[rev-vdW-DF2] Al–ligand bond scission in Al(CH₃CH(CH₂)CH₃)Cl* yielding AlCl* and CH₃CH(CH₂)CH₃* on the Al/Sc-terminated (111) surface of Al₃Sc (remark: this method missed its lab check): intrinsic activation energy of the surface step, from the adsorbed reactant = 1.17 eV
[RPBE//rev-vdW-DF2] MoN* → Mo* + N* on Mo(110): intrinsic activation energy of the surface step, from the adsorbed reactant = 0.49 eV